{"compound": "ScCdInO4", "space_group": "R3m", "method": "PBEsol", "lowest optical phonon at the zone centre (negative if imaginary) [cm⁻¹]": 56.29}
{"compound": "Ce-Cu-Ga-Al compound CeCu₃GaAl", "space_group": "P2/m, monoclinic", "method": "PET-OMat-S (machine-learned potential)", "lowest optical phonon at the zone centre (negative if imaginary) [cm⁻¹]": 81.57}
{"compound": "gallium aluminum nitride Ga₂AlN₃", "space_group": "R3, rhombohedral", "method": "PBE", "lowest optical phonon at the zone centre (negative if imaginary) [cm⁻¹]": 152.9, "mean electronic relative permittivity": 5.434}
{"compound": "indium aluminum phosphide InAl₂P₃", "space_group": "P3m1, trigonal", "method": "PBEsol", "lowest optical phonon at the zone centre (negative if imaginary) [cm⁻¹]": 63.36, "mean electronic relative permittivity": 9.042}
{"compound": "CrB-type calcium monosilicide", "system": "at 4 GPa", "method": "PET-OMat-S (machine-learned potential)", "lowest optical phonon at the zone centre (negative if imaginary) [cm⁻¹]": 165.8}
{"compound": "ordered Mg₀.₅Zn₀.₅O", "space_group": "Cmmm, orthorhombic", "system": "+1.6% biaxial strain in the (001) plane, other dimensions held", "method": "rigid-ion Morse (force field)", "lowest optical phonon at the zone centre (negative if imaginary) [cm⁻¹]": 72.45}
{"compound": "Ce2Co2AlAs", "space_group": "P4mm", "method": "PET-OMat-S (machine-learned potential)", "lowest optical phonon at the zone centre (negative if imaginary) [cm⁻¹]": 73.27}
{"compound": "AgInTe2", "space_group": "I-42d", "method": "r²SCAN", "lowest optical phonon at the zone centre (negative if imaginary) [cm⁻¹]": 29.45}
{"compound": "gold(I) bromide", "space_group": "P4₂/ncm, tetragonal", "system": "-1.5% uniaxial strain along [100]", "method": "PBE+D3(BJ)", "lowest optical phonon at the zone centre (negative if imaginary) [cm⁻¹]": 21.24}
{"compound": "Li-Rh-Sc compound LiRhSc₂", "space_group": "Fm-3m, cubic", "method": "r²SCAN", "lowest optical phonon at the zone centre (negative if imaginary) [cm⁻¹]": 147.4}
{"compound": "SnSb₂Te₄", "system": "free-standing 2D crystal, +0.8% biaxial strain in its plane", "method": "PET-OMat-S (machine-learned potential)", "lowest optical phonon at the zone centre (negative if imaginary) [cm⁻¹]": 29.77}
{"compound": "Pb2SnNbO6", "space_group": "P4/mmm", "method": "SevenNet-0 (machine-learned potential)", "lowest optical phonon at the zone centre (negative if imaginary) [cm⁻¹]": -100.2}
{"compound": "ordered YIn₀.₅Ga₀.₅Se₃", "space_group": "P-6m2, hexagonal", "method": "MACE-MPA-0+D3(BJ) (machine-learned potential)", "lowest optical phonon at the zone centre (negative if imaginary) [cm⁻¹]": -85.54}
{"compound": "ordered AlAs₀.₅P₀.₅", "space_group": "P3m1, trigonal", "method": "GFN1-xTB (tight binding)", "lowest optical phonon at the zone centre (negative if imaginary) [cm⁻¹]": 67.16}
{"compound": "AgIn4", "space_group": "Ccce", "method": "PBE", "lowest optical phonon at the zone centre (negative if imaginary) [cm⁻¹]": 23.63}
{"compound": "tungsten molybdenum oxide W₂MoO₉", "space_group": "P-3m1, trigonal", "method": "PBE", "lowest optical phonon at the zone centre (negative if imaginary) [cm⁻¹]": -337.2}
{"compound": "zinc-blende cadmium telluride", "space_group": "F-43m, cubic", "system": "-1.2% biaxial strain in the (001) plane", "method": "PBE+D3(BJ)", "lowest optical phonon at the zone centre (negative if imaginary) [cm⁻¹]": 147.6}
{"compound": "half-Heusler YPdBi", "space_group": "F-43m", "method": "PBE", "lowest optical phonon at the zone centre (negative if imaginary) [cm⁻¹]": 122.8}
{"compound": "Tl₃ClBr₂", "space_group": "P-6m2, hexagonal", "method": "PET-OMat-S (machine-learned potential)", "lowest optical phonon at the zone centre (negative if imaginary) [cm⁻¹]": 18.14}
{"compound": "Ta-Mo compound TaMo", "space_group": "Cmmm, orthorhombic", "system": "+2.4% shear strain between [100] and [010]", "method": "EAM (force field)", "lowest optical phonon at the zone centre (negative if imaginary) [cm⁻¹]": 120.5}
{"compound": "Ga₃P₂As", "space_group": "P3m1, trigonal", "system": "on the lattice of In3P2As", "method": "PBE", "lowest optical phonon at the zone centre (negative if imaginary) [cm⁻¹]": 66.82}
{"compound": "PbSiSb₂", "space_group": "R3m, rhombohedral", "method": "LDA", "lowest optical phonon at the zone centre (negative if imaginary) [cm⁻¹]": 29.52}
{"compound": "perovskite Ti₃AlN", "method": "LDA", "lowest optical phonon at the zone centre (negative if imaginary) [cm⁻¹]": 119.2}
{"compound": "Sc2O3", "space_group": "R-3c", "system": "-3% uniaxial strain along [1-100], other dimensions held", "method": "rigid-ion Morse (force field)", "lowest optical phonon at the zone centre (negative if imaginary) [cm⁻¹]": 273.4}